Simulation summary

compound	case	method	remark	O 1s BE shift (initial state only) vs. mean O BE of the defect-free film [eV]	O 1s binding energy shift in the initial-state approximation, relative to the same atom without the defect [eV]
amorphous-phase InGaZnO4	O atom (bonded to 3 In and 1 Ga; 2.61 Å from the defect) at an O vacancy holding one H (charge +1; as H on metal; the missing O was bonded to 1 In and 3 Zn; nearest metals Zn at 1.9 Å, Zn at 2.0 Å, In at 2.0 Å, Zn at 2.8 Å and Zn at 3.3 Å)	r²SCAN	not checked against measurements; a learned potential made the glass; includes a lasting rearrangement of the glass; without the cell's charged background, about 0.2 eV higher per unit of positive charge; with the core hole its sign may differ	-0.15	0.06
amorphous Ga-Zn oxide (Ga:Zn = 5:1)	O atom (bonded to 2 Ga and 1 Zn; to 1 Ga and 2 Zn without the defect; 2.45 Å from the defect) at interstitial H (charge -1; as H on metal; nearest metals Zn at 1.7 Å, Ga at 1.7 Å, Zn at 3.1 Å, Ga at 3.2 Å and Zn at 3.2 Å)	r²SCAN	not checked against measurements; a learned potential made the glass; usually not the lowest form at this charge; includes a lasting rearrangement of the glass; without the cell's charged background, about 0.2 eV higher per unit of positive charge; with the core hole its sign may differ	-1.00	-0.49
amorphous In-Ga oxide (In:Ga = 1:1)	O atom (bonded to 2 In and 1 Ga; to 2 In and 2 Ga without the defect; 2.44 Å from the defect) at interstitial H (charge -1; as H on metal; nearest metals Ga at 1.5 Å, In at 1.9 Å, In at 3.1 Å, Ga at 3.2 Å and Ga at 3.2 Å)	r²SCAN	not checked against measurements; a learned potential made the glass; usually not the lowest form at this charge; without the cell's charged background, about 0.2 eV higher per unit of positive charge; with the core hole its sign may differ	-0.40	-0.51
amorphous 10:1:1 indium-gallium-zinc oxide	O atom (bonded to 3 In; 3.86 Å from the defect) at an O vacancy holding one H (charge +1; as H on metal; the missing O was bonded to 3 In and 1 Zn; nearest metals In at 2.1 Å, In at 2.2 Å, Zn at 2.4 Å, In at 2.8 Å and In at 3.4 Å)	r²SCAN	not checked against measurements; a learned potential made the glass; without the cell's charged background, about 0.2 eV higher per unit of positive charge; with the core hole its sign may differ	-0.59	0.09
amorphous 3:1:1 indium-gallium-zinc oxide	O atom (bonded to 2 In and 2 Zn; 3.27 Å from the defect) at an O vacancy (charge +2; the missing O was bonded to 2 In, 1 Ga and 1 Zn; nearest metals Zn at 2.1 Å, In at 2.5 Å, In at 2.5 Å, Ga at 2.7 Å and In at 3.5 Å)	r²SCAN	not checked against measurements; a learned potential made the glass; includes a lasting rearrangement of the glass; without the cell's charged background, about 0.2 eV higher per unit of positive charge; with the core hole its sign may differ	-0.35	-0.34
amorphous 5:1:6 indium-gallium-zinc oxide	O atom (bonded to 1 In and 3 Zn; 2.84 Å from the defect) at interstitial H (charge -1; as a hydroxyl; nearest metals Zn at 2.3 Å, Zn at 2.3 Å, Zn at 2.5 Å, In at 2.6 Å and Ga at 2.7 Å)	r²SCAN	not checked against measurements; a learned potential made the glass; it may ionize in a larger cell; metals trap two of the electrons, and in HSE06 such forms are almost never as stable as charge +1; includes a lasting rearrangement of the glass; without the cell's charged background, about 0.2 eV higher per unit of positive charge; with the core hole its sign may differ	-0.27	-0.53
amorphous 4:1:1 indium-gallium-zinc oxide	O atom (bonded to 3 In and 1 Zn; 3.39 Å from the defect) at interstitial H (charge +1; as a hydroxyl; nearest metals In at 2.4 Å, In at 2.8 Å, In at 2.8 Å, In at 2.9 Å and Ga at 3.0 Å)	r²SCAN	not checked against measurements; a learned potential made the glass; without the cell's charged background, about 0.2 eV higher per unit of positive charge; with the core hole its sign may differ	-0.04	0.36
amorphous 3:1:2 indium-gallium-zinc oxide	O atom (bonded to 1 Ga and 3 Zn; 3.12 Å from the defect) at an O vacancy (charge 0; the missing O was bonded to 2 In, 1 Ga and 1 Zn; nearest metals Ga at 1.5 Å, In at 1.9 Å, Zn at 2.0 Å, In at 2.6 Å and Ga at 3.0 Å)	r²SCAN	not checked against measurements; a learned potential made the glass; with the core hole its sign may differ	0.68	0.01
amorphous 1:1:4 indium-gallium-zinc oxide	O atom (bonded to 4 Zn; 3.18 Å from the defect) at an O vacancy holding one H (charge +1; as H on metal; the missing O was bonded to 2 Ga and 1 Zn; nearest metals Zn at 1.9 Å, Ga at 1.9 Å, Ga at 1.9 Å, Ga at 3.2 Å and Ga at 3.4 Å)	r²SCAN	not checked against measurements; a learned potential made the glass; without the cell's charged background, about 0.2 eV higher per unit of positive charge; with the core hole its sign may differ	0.14	0.14
amorphous In-Ga-Zn oxide (In:Ga:Zn = 3:2:1)	O atom (bonded to 2 Ga and 1 Zn; 3.42 Å from the defect) at an O vacancy holding one H (charge +1; as H on metal; the missing O was bonded to 2 In, 1 Ga and 1 Zn; nearest metals Ga at 1.9 Å, Zn at 2.5 Å, In at 2.7 Å, In at 3.1 Å and In at 3.6 Å)	r²SCAN	not checked against measurements; a learned potential made the glass; without the cell's charged background, about 0.2 eV higher per unit of positive charge; with the core hole its sign may differ	0.35	0.19
amorphous Ga-Zn-O with Ga:Zn = 1:1	O atom (bonded to 2 Ga and 1 Zn; 3.85 Å from the defect) at an O vacancy holding two H (charge +2; as one H on metal and a hydroxyl; the missing O was bonded to 2 Ga and 1 Zn; nearest metals Ga at 1.7 Å, Ga at 2.1 Å, Zn at 2.2 Å, Zn at 3.3 Å and Zn at 3.5 Å)	r²SCAN	not checked against measurements; a learned potential made the glass; without the cell's charged background, about 0.2 eV higher per unit of positive charge; with the core hole its sign may differ	0.19	0.03
amorphous In-Zn-O with In:Zn = 1:3	O atom (bonded to 1 In and 3 Zn; 4.00 Å from the defect) at an O vacancy (charge 0; the missing O was bonded to 1 In and 3 Zn; nearest metals Zn at 1.7 Å, Zn at 1.9 Å, In at 2.2 Å, Zn at 2.4 Å and Zn at 3.1 Å)	r²SCAN	not checked against measurements; a learned potential made the glass; it may ionize in a larger cell; with the core hole its sign may differ	0.19	0.01